DFT results

InBP2 in R3m, biaxial ε_∥ = +2%, (0001) plane; DFT (LDA); cell volume per atom 18.1 Å³ per atom